Ag at the Σ7 (321)[-111] symmetric tilt grain boundary in fcc Ir, one solute atom per 0.83 nm²
functional: r²SCAN
remark: not checked against measurements
energy change on moving the solute from a substitutional site in bulk Ir to its most stable site on either fracture surface: -2.32 eV